* Si-N bond breaking by HF(aq) plus H3O⁺(aq) in SiCN modeled as a Si(NH2)3-N(CH3)SiH3 cluster, extra explicit H2O: 3, etchant: 1 mol/L, preassociated, mechanism: associative: ωB97M-V/SMD//B3LYP-D4 (remark: this method missed its lab check) electronic energy of the seventh transition state relative to the separated reactants (Si-N breaks) -201.7 kJ/mol